{"formula": "KNaCu₂Se₂", "sg": "P3̄m1", "case": "ε_biax = -2% in the (0001) plane", "xc": "r2SCAN+D4", "computed bandgap [eV]": 0.6}
{"formula": "akimotoite (MgSiO3)", "sg": "R-3", "case": "+1.5% uniaxial strain along [1-100], other dimensions held", "xc": "M06", "computed bandgap [eV]": 8.9, "measured": "unstrained MgSiO3 (enstatite, Pbca): band gap = 8.8 eV (300 K, normal-incidence specular reflectance)"}
{"formula": "SnSi₂", "sg": "P3m1", "case": "ε_biax = +2.4% in the (0001) plane", "xc": "N12", "remark": "doubtful: the gap is so narrow that the bands may be crossed or inverted", "computed bandgap [eV]": 0.1}
{"formula": "Sc₂Se₃", "sg": "R3̄c", "xc": "DD-RSH-CAM+SOC", "computed bandgap [eV]": 2.1, "measured": "Sc2Se3 (Fddd): band gap = 2.13 eV"}
{"formula": "CsAuF₆", "sg": "R3̄", "case": "ε_biax = -2% in the (101̄0) plane", "xc": "HSE", "computed bandgap [eV]": 4.5}
{"formula": "Ag₂BiGaS₄", "sg": "I4̄", "xc": "RS-DDH+SOC", "computed bandgap [eV]": 1.7}
{"formula": "Cd₂Zn₄S₃Se₃", "sg": "P3m1", "case": "ε_biax = +0.5% in the (101̄0) plane", "xc": "GGA-PBEsol", "computed bandgap [eV]": 0.6}
{"formula": "AgBF₄", "sg": "Cmcm", "case": "lattice fixed to that of NaBF₄", "xc": "r2SCAN-L", "computed bandgap [eV]": 3.4}